Calculated properties

r2SCAN+rVV10 gives indium(II) sulfide in R3m an elastic constant C<sub>11</sub> of 83.2 GPa, an elastic constant C<sub>12</sub> of 28.6 GPa, an elastic constant C<sub>13</sub> of 13.9 GPa, an elastic constant C<sub>33</sub> of 34.2 GPa, an elastic constant C<sub>44</sub> of 11.4 GPa and an elastic constant C<sub>14</sub> of 3.3 GPa.
DFT (r2SCAN) predicts that PtTi<sub>3</sub>Te<sub>6</sub> in R-3 has an elastic constant C<sub>11</sub> of 95.9 GPa, an elastic constant C<sub>12</sub> of 32.2 GPa, an elastic constant C<sub>13</sub> of 37.2 GPa, an elastic constant C<sub>33</sub> of 86.9 GPa, an elastic constant C<sub>44</sub> of 28.9 GPa and an elastic constant C<sub>14</sub> of -0.6 GPa.